| crystal | symmetry | case | theory | calculated band gap E_g [eV] | observed |
|---|---|---|---|---|---|
| orthorhombic lutetium orthotantalate | Cmmm | - | r2SCAN0 | 5.34 | - |
| Y2ScBiO6 | R3 | - | LAK | 3.71 | - |
| monoclinic In5AlP6 | Pm | - | HSE06@PBE | 1.44 | - |
| Sc3AlO6 | R3 | - | PBEsol | 4.28 | - |
| trigonal ordered Si0.5Sn0.5 | P3m1 | +2% isotropic strain within the (11-20) plane | LAK | 0.00 | - |
| monoclinic rubidium fluorosulfite | P21/m | +2% isotropic strain within the (001) plane | mBJ | 5.92 | - |
| Zn4GeSiO8 | I-4 | - | PBEsol | 2.29 | - |
| magnesium diiodide | - | two-dimensional structure, uniaxially strained in-plane by -0.8%, normal to a shortest lattice vector | HSE06@PBE | 4.54 | - |
| orthorhombic Mn2FeNi3 | Pmmm | uniaxial strain ∥ [100]: -3% | PBE | 0.00 | - |
| trigonal InBNAs | P3m1 | - | r2SCAN+rVV10 | 0.00 | - |
| zinc blende copper monobromide | - | +1% isotropic strain within the (001) plane | HSE06 | 1.27 | unstrained CuBr (zinc blende, F-43m): band gap = 3.05 eV (298 K) |
| tetragonal BaFe2PAs | I4mm | +3% isotropic strain within the (110) plane | PBE | 0.00 | - |
| cubic aluminium nitride | F-43m | P = 3 GPa | PBE | 3.31 | AlN (zincblende, F-43m) at ambient pressure: band gap = 5.34 eV |
| monoclinic ordered Mo0.25W0.75Te2 | Pm | - | LDA | 0.00 | - |
| HfPtSi | Pnma | -1% biaxial strain in the (001) plane | PBE | 0.00 | - |
| RbKCa2F6 | Fm-3m | +3% uniaxial strain along [001], other dimensions held | HSE06@PBE | 8.40 | - |
| trigonal Zr4Pb4C5Ge3 | P3m1 | - | vdW-DF-C09 | 0.00 | - |
| tetragonal ordered Mg0.5Hg0.5Cl2 | P-4m2 | P = 2 GPa | B3LYP | 3.64 | - |
| monoclinic In4Te2SeS | Cm | -0.75% isotropic strain within the (100) plane | LDA | 0.43 | - |
| tungsten(IV) selenide | - | two-dimensional structure | HSE06@PBE | 2.27 | - |
| monoclinic Mo4SSe3Te4 | Pm | uniaxial strain ∥ [010]: -1.6% | r2SCAN+rVV10 | 0.50 | - |
| tetragonal Fe3Pt2Co3 | P-4m2 | +0.5% isotropic strain within the (001) plane | PBE | 0.00 | - |
| trigonal Zn2In2S5 | P-3m1 | using the Zn2Ga2S5 cell parameters | HSE06 | 0.55 | unstrained Zn2In2S5 (hexagonal): optical gap = 2.5 eV (300 K, fundamental absorption edge) |
| tetragonal PbTiO2S | P4/mmm | - | HSE06 | 0.88 | - |